First-principles data

According to r2SCAN+rVV10, Y8SbTe4Se3 in R-3m has a reflectance at 450 nm of 20 %, a reflectance at 550 nm of 26 %, a reflectance at 633 nm of 40 % and a reflectance at 650 nm of 43 %.

According to r2SCAN+U+rVV10, Ni(HSeO3)2·4H2O in C2/c has a d(log moment)/d(log volume) of -0.02 and a bulk modulus of 32.9 GPa.

According to DFT (r2SCAN), Np2Ni2In in P4/mbm has a highest spin moment in any atom-centred sphere of 3.41 μ_B and an energy of the most stable non-altermagnetic spin configuration with respect to the most stable altermagnetic one of -119 meV per magnetic atom.

At the DFT (r2SCAN) level, Ni5Cu6Zn in Cmmm shows a computed band gap of 0.0 eV.